Simulation summary

1. a-InGaZnO (In:Ga:Zn = 3:1:1), O atom (bonded to 1 In, 2 Ga and 1 Zn; to 2 Ga and 1 Zn without the defect; 2.73 Å from the defect) at an O vacancy holding one H (charge -1; as H on metal; the missing O was bonded to 2 In and 1 Ga; nearest metals Ga at 1.9 Å, In at 2.2 Å, In at 2.5 Å, In at 3.5 Å and In at 3.7 Å): HSE06 on r2SCAN geometries (remark: such values missed their lab check; a learned potential made the glass; it may ionize in a larger cell; metals trap two of the electrons, and in HSE06 such forms are almost never as stable as charge +1; the sign means little, as η is near 1) ¹⁷O quadrupolar coupling constant C_Q 1.30 MHz
2. AlRu (#221), free-standing 1.04 nm thick (100) film, 7 atomic planes, top and bottom surfaces terminated by aluminum: DFT (r2SCAN) (remark: this method missed its lab check on elements' work functions) electron work function 3.20 eV